First-principles data

orthorhombic B2 N1 P1 (space group Pmn21) by DFT (PBEsol) -> lowest optical phonon at the zone centre (negative if imaginary) 201.8 cm⁻¹, mean lattice thermal conductivity at 300 K 77.34 W/(m K), mean lattice thermal conductivity at 300 K with a single isotope of each element 82.12 W/(m K)
tetragonal Co2 Si2 Ta1 (space group I4/mmm) by PET-OMat-S (machine-learned potential) -> shear modulus (Hill average) 92.96 GPa, Young's modulus (Hill average) 242.4 GPa, elastic constant C11 303.5 GPa, elastic constant C12 159.8 GPa, elastic constant C13 147.2 GPa, elastic constant C33 339.7 GPa